Computed values

When SrPd5 in P6/mmm is calculated with DFT-PBEsol (remark: not checked against measurements), the ballistic-limit conductance per cross-sectional area, current crossing the (0001) plane is 0.873 ×10¹⁵ S/m², the ballistic-limit conductance per cross-sectional area, current crossing the (10-10) plane is 0.615 ×10¹⁵ S/m², the ballistic-limit conductance per cross-sectional area, current crossing the (11-20) plane is 0.627 ×10¹⁵ S/m², the ballistic-limit conductance per cross-sectional area, current crossing the (10-11) plane is 0.844 ×10¹⁵ S/m² and the orientation-averaged ballistic conductance per unit area is 0.764 ×10¹⁵ S/m².
When RbC8 (rubidium graphite) in Fddd, No. 70 (r2SCAN structure, axes a < b < c) is calculated with r²SCAN+SOC, the ballistic-limit conductance per cross-sectional area, current crossing the (001) plane is 0.0752 ×10¹⁵ S/m², the ballistic-limit conductance per cross-sectional area, current crossing the (100) plane is 0.432 ×10¹⁵ S/m², the ballistic-limit conductance per cross-sectional area, current crossing the (010) plane is 0.411 ×10¹⁵ S/m², the ballistic-limit conductance per cross-sectional area, current crossing the (110) plane is 0.413 ×10¹⁵ S/m², the ballistic-limit conductance per cross-sectional area, current crossing the (101) plane is 0.423 ×10¹⁵ S/m² and the ballistic-limit conductance per cross-sectional area, current crossing the (011) plane is 0.387 ×10¹⁵ S/m².
When AlB2 (aluminium diboride) in P6/mmm, No. 191 (r2SCAN structure) is calculated with LAK, the ballistic-limit conductance per cross-sectional area, current crossing the (0001) plane is 1.02 ×10¹⁵ S/m², the ballistic-limit conductance per cross-sectional area, current crossing the (10-10) plane is 0.744 ×10¹⁵ S/m², the ballistic-limit conductance per cross-sectional area, current crossing the (11-20) plane is 0.708 ×10¹⁵ S/m² and the ballistic-limit conductance per cross-sectional area, current crossing the (10-11) plane is 0.826 ×10¹⁵ S/m².
When SnCuZr in Pnma, No. 62 (r2SCAN structure, axes b < a < c) is calculated with DFT-HSE06, the ballistic-limit conductance per cross-sectional area, current crossing the (111) plane is 0.331 ×10¹⁵ S/m².
We ran LAK on Heusler Ga2RhLi (remark: not checked against measurements) and found that its ballistic-limit conductance per cross-sectional area, current crossing the (001) plane is 0.916 ×10¹⁵ S/m², its ballistic-limit conductance per cross-sectional area, current crossing the (110) plane is 0.886 ×10¹⁵ S/m², its ballistic-limit conductance per cross-sectional area, current crossing the (111) plane is 0.919 ×10¹⁵ S/m² and its orientation-averaged ballistic conductance per unit area is 0.908 ×10¹⁵ S/m².
When buckhornite (AuBiPb2Te2S3) (r2SCAN structure, axes a < c < b) is calculated with LAK (remark: without dispersion, so weakly bound layers or chains may lie too far apart), the ballistic-limit conductance per cross-sectional area, current crossing the (111) plane is 0.101 ×10¹⁵ S/m².
When NiNb4Si in P4/mcc, No. 124 (r2SCAN structure) is calculated with LAK, the ballistic-limit conductance per cross-sectional area, current crossing the (001) plane is 0.572 ×10¹⁵ S/m², the ballistic-limit conductance per cross-sectional area, current crossing the (100) plane is 0.354 ×10¹⁵ S/m², the ballistic-limit conductance per cross-sectional area, current crossing the (110) plane is 0.358 ×10¹⁵ S/m², the ballistic-limit conductance per cross-sectional area, current crossing the (101) plane is 0.501 ×10¹⁵ S/m² and the ballistic-limit conductance per cross-sectional area, current crossing the (111) plane is 0.467 ×10¹⁵ S/m².
When Lu3Os in Pnma (r2SCAN structure, axes c < a < b) is calculated with LAK, the ballistic-limit conductance per cross-sectional area, current crossing the (001) plane is 0.211 ×10¹⁵ S/m², the ballistic-limit conductance per cross-sectional area, current crossing the (100) plane is 0.193 ×10¹⁵ S/m², the ballistic-limit conductance per cross-sectional area, current crossing the (010) plane is 0.253 ×10¹⁵ S/m², the ballistic-limit conductance per cross-sectional area, current crossing the (110) plane is 0.216 ×10¹⁵ S/m², the ballistic-limit conductance per cross-sectional area, current crossing the (101) plane is 0.208 ×10¹⁵ S/m² and the ballistic-limit conductance per cross-sectional area, current crossing the (011) plane is 0.221 ×10¹⁵ S/m².
When Ga2Li3 in R-3m, No. 166 (r2SCAN structure) is calculated with DFT-PBEsol, the ballistic-limit conductance per cross-sectional area, current crossing the (0001) plane is 0.429 ×10¹⁵ S/m², the ballistic-limit conductance per cross-sectional area, current crossing the (10-10) plane is 0.502 ×10¹⁵ S/m², the ballistic-limit conductance per cross-sectional area, current crossing the (11-20) plane is 0.501 ×10¹⁵ S/m² and the ballistic-limit conductance per cross-sectional area, current crossing the (10-11) plane is 0.487 ×10¹⁵ S/m².
When fcc metallic lead is calculated with DFT-PBEsol (remark: not checked against measurements; the lattice has imaginary phonons at 295 K in one or more functionals), the ballistic-limit conductance per cross-sectional area, current crossing the (001) plane is 0.990 ×10¹⁵ S/m², the ballistic-limit conductance per cross-sectional area, current crossing the (110) plane is 0.896 ×10¹⁵ S/m², the ballistic-limit conductance per cross-sectional area, current crossing the (111) plane is 0.945 ×10¹⁵ S/m² and the orientation-averaged ballistic conductance per unit area is 0.943 ×10¹⁵ S/m².
When Cu2YSi2 in I4/mmm, No. 139 is calculated with DFT-HSE06 (remark: not checked against measurements), the ballistic-limit conductance per cross-sectional area, current crossing the (001) plane is 0.460 ×10¹⁵ S/m², the ballistic-limit conductance per cross-sectional area, current crossing the (100) plane is 0.452 ×10¹⁵ S/m², the ballistic-limit conductance per cross-sectional area, current crossing the (110) plane is 0.426 ×10¹⁵ S/m², the ballistic-limit conductance per cross-sectional area, current crossing the (101) plane is 0.457 ×10¹⁵ S/m², the ballistic-limit conductance per cross-sectional area, current crossing the (111) plane is 0.433 ×10¹⁵ S/m² and the orientation-averaged ballistic conductance per unit area is 0.455 ×10¹⁵ S/m².
We ran DFT-PBEsol on YPdSi in Pmmn (r2SCAN structure, axes a < c < b) and found that its ballistic-limit conductance per cross-sectional area, current crossing the (111) plane is 0.337 ×10¹⁵ S/m².
We ran DFT-r2SCAN on SnNiSc in Pnma, No. 62 (r2SCAN structure, axes b < a < c) and found that its ballistic-limit conductance per cross-sectional area, current crossing the (111) plane is 0.455 ×10¹⁵ S/m².
We ran DFT-HSE06 on Zr5CuSn3 in P63/mcm (r2SCAN structure) and found that its ballistic-limit conductance per cross-sectional area, current crossing the (0001) plane is 0.507 ×10¹⁵ S/m², its ballistic-limit conductance per cross-sectional area, current crossing the (10-10) plane is 0.258 ×10¹⁵ S/m², its ballistic-limit conductance per cross-sectional area, current crossing the (11-20) plane is 0.258 ×10¹⁵ S/m² and its ballistic-limit conductance per cross-sectional area, current crossing the (10-11) plane is 0.442 ×10¹⁵ S/m².
When WAlB in Cmcm (r2SCAN structure, axes c < a < b) is calculated with DFT-r2SCAN, the ballistic-limit conductance per cross-sectional area, current crossing the (001) plane is 0.313 ×10¹⁵ S/m², the ballistic-limit conductance per cross-sectional area, current crossing the (100) plane is 0.442 ×10¹⁵ S/m², the ballistic-limit conductance per cross-sectional area, current crossing the (010) plane is 0.194 ×10¹⁵ S/m², the ballistic-limit conductance per cross-sectional area, current crossing the (110) plane is 0.433 ×10¹⁵ S/m², the ballistic-limit conductance per cross-sectional area, current crossing the (101) plane is 0.380 ×10¹⁵ S/m² and the ballistic-limit conductance per cross-sectional area, current crossing the (011) plane is 0.308 ×10¹⁵ S/m².
When Ni4HfAs2 in P4_2/mnm, No. 136 (r2SCAN structure) is calculated with r²SCAN+SOC, the ballistic-limit conductance per cross-sectional area, current crossing the (001) plane is 0.720 ×10¹⁵ S/m², the ballistic-limit conductance per cross-sectional area, current crossing the (100) plane is 0.525 ×10¹⁵ S/m², the ballistic-limit conductance per cross-sectional area, current crossing the (110) plane is 0.530 ×10¹⁵ S/m², the ballistic-limit conductance per cross-sectional area, current crossing the (101) plane is 0.684 ×10¹⁵ S/m² and the ballistic-limit conductance per cross-sectional area, current crossing the (111) plane is 0.656 ×10¹⁵ S/m².
We ran DFT-PBEsol on InAgLi2 in F-43m, No. 216 (r2SCAN structure) and found that its ballistic-limit conductance per cross-sectional area, current crossing the (001) plane is 0.773 ×10¹⁵ S/m², its ballistic-limit conductance per cross-sectional area, current crossing the (110) plane is 0.751 ×10¹⁵ S/m² and its ballistic-limit conductance per cross-sectional area, current crossing the (111) plane is 0.773 ×10¹⁵ S/m².
When Au4Sc in I4/m, No. 87 (r2SCAN structure) is calculated with DFT-PBEsol, the ballistic-limit conductance per cross-sectional area, current crossing the (001) plane is 0.416 ×10¹⁵ S/m², the ballistic-limit conductance per cross-sectional area, current crossing the (100) plane is 0.428 ×10¹⁵ S/m², the ballistic-limit conductance per cross-sectional area, current crossing the (110) plane is 0.439 ×10¹⁵ S/m², the ballistic-limit conductance per cross-sectional area, current crossing the (101) plane is 0.443 ×10¹⁵ S/m² and the ballistic-limit conductance per cross-sectional area, current crossing the (111) plane is 0.452 ×10¹⁵ S/m².
When molybdenum borosilicide (T2) (r2SCAN structure) is calculated with DFT-PBEsol, the ballistic-limit conductance per cross-sectional area, current crossing the (001) plane is 0.779 ×10¹⁵ S/m², the ballistic-limit conductance per cross-sectional area, current crossing the (100) plane is 0.692 ×10¹⁵ S/m², the ballistic-limit conductance per cross-sectional area, current crossing the (110) plane is 0.689 ×10¹⁵ S/m², the ballistic-limit conductance per cross-sectional area, current crossing the (101) plane is 0.742 ×10¹⁵ S/m² and the ballistic-limit conductance per cross-sectional area, current crossing the (111) plane is 0.723 ×10¹⁵ S/m².
When HfSiTe (hafnium silicon telluride) in P4/nmm, No. 129 (r2SCAN structure) is calculated with LAK (remark: without dispersion, so weakly bound layers or chains may lie too far apart), the ballistic-limit conductance per cross-sectional area, current crossing the (001) plane is 0.0593 ×10¹⁵ S/m², the ballistic-limit conductance per cross-sectional area, current crossing the (100) plane is 0.339 ×10¹⁵ S/m², the ballistic-limit conductance per cross-sectional area, current crossing the (110) plane is 0.318 ×10¹⁵ S/m², the ballistic-limit conductance per cross-sectional area, current crossing the (101) plane is 0.320 ×10¹⁵ S/m² and the ballistic-limit conductance per cross-sectional area, current crossing the (111) plane is 0.309 ×10¹⁵ S/m².
We ran RPBE on Al5Mo in R-3c (remark: not checked against measurements) and found that its ballistic-limit conductance per cross-sectional area, current crossing the (0001) plane is 0.367 ×10¹⁵ S/m², its ballistic-limit conductance per cross-sectional area, current crossing the (10-10) plane is 0.335 ×10¹⁵ S/m², its ballistic-limit conductance per cross-sectional area, current crossing the (11-20) plane is 0.330 ×10¹⁵ S/m², its ballistic-limit conductance per cross-sectional area, current crossing the (10-11) plane is 0.336 ×10¹⁵ S/m² and its orientation-averaged ballistic conductance per unit area is 0.340 ×10¹⁵ S/m².
When In2Ba in Imma, No. 74 (r2SCAN structure, axes a < b < c) is calculated with DFT-PBEsol, the ballistic-limit conductance per cross-sectional area, current crossing the (111) plane is 0.161 ×10¹⁵ S/m².
We ran DFT-r2SCAN on IrTiGe in Pnma, No. 62 (r2SCAN structure, axes b < a < c) and found that its ballistic-limit conductance per cross-sectional area, current crossing the (001) plane is 0.512 ×10¹⁵ S/m², its ballistic-limit conductance per cross-sectional area, current crossing the (100) plane is 0.377 ×10¹⁵ S/m², its ballistic-limit conductance per cross-sectional area, current crossing the (010) plane is 0.415 ×10¹⁵ S/m², its ballistic-limit conductance per cross-sectional area, current crossing the (110) plane is 0.392 ×10¹⁵ S/m², its ballistic-limit conductance per cross-sectional area, current crossing the (101) plane is 0.451 ×10¹⁵ S/m² and its ballistic-limit conductance per cross-sectional area, current crossing the (011) plane is 0.454 ×10¹⁵ S/m².
When Y2Ir3Ge5 in Ibam (r2SCAN structure, axes c < a < b) is calculated with r²SCAN+SOC, the ballistic-limit conductance per cross-sectional area, current crossing the (111) plane is 0.201 ×10¹⁵ S/m².